DFT results

Sr2Se3 (P-1, #2) | rMS-RPBEl (remark: doubtful) | directional harmonic mean hole mass ⟨1/m_h*⟩⁻¹: 0.893 m0
Pb2SeTe (P3m1) | DFT-PBEsol | directional harmonic mean hole mass ⟨1/m_h*⟩⁻¹: 0.419 m0 | single-crystal elastic constant C11: 45.59 GPa | single-crystal elastic constant C12: 48.81 GPa | single-crystal elastic constant C13: 10.98 GPa | single-crystal elastic constant C33: 56.26 GPa
ordered Cd2Sn0.5Si0.5O4 (P2/m, #10), pressurized to 6 GPa | optB88-vdW (remark: doubtful) | directional harmonic mean hole mass ⟨1/m_h*⟩⁻¹: 4.808 m0
CsNa2P (Fm-3m) | DFT-PBEsol | directional harmonic mean hole mass ⟨1/m_h*⟩⁻¹: 0.276 m0 | single-crystal elastic constant C11: 46.24 GPa | single-crystal elastic constant C12: 11.80 GPa | single-crystal elastic constant C44: -2.16 GPa
LiSb3O4Br2 (Amm2), +2% biaxial strain in the (100) plane | DFT-PBEsol | directional harmonic mean hole mass ⟨1/m_h*⟩⁻¹: 0.914 m0 | strain energy per atom: 5.147 meV per atom | mean in-plane stress σ_∥ (positive = tensile): 2.273 GPa
Ca6NAsBi2 (Fm-3m, #225) | DFT-r2SCAN | directional harmonic mean hole mass ⟨1/m_h*⟩⁻¹: 0.148 m0
CH4N2O (P2_12_12, #18), pressurized to 2 GPa | r2SCAN+D3(BJ) | directional harmonic mean hole mass ⟨1/m_h*⟩⁻¹: 3.567 m0
ordered LiMg0.5Cd0.5Sb (P-4m2, #115), in the unit cell of Li2MgCdBi2 | PBEsol+D3(BJ) | directional harmonic mean hole mass ⟨1/m_h*⟩⁻¹: 0.159 m0
Al4BPAs4 (Imm2), on the lattice of Ga4BPAs4 | DFT-PBEsol | directional harmonic mean hole mass ⟨1/m_h*⟩⁻¹: 0.259 m0
SbNO (I2_12_12_1, #24), -1.5% axial strain in the [001] direction | MS2 | directional harmonic mean hole mass ⟨1/m_h*⟩⁻¹: 3.917 m0
C2As2F12N2Te4 (P2_1/c, #14) | DFT (LDA) (remark: doubtful) | directional harmonic mean hole mass ⟨1/m_h*⟩⁻¹: 3.968 m0
CaOF (C2/m, #12) | PBEsol+D3(BJ)-ATM (remark: doubtful) | directional harmonic mean hole mass ⟨1/m_h*⟩⁻¹: 7.850 m0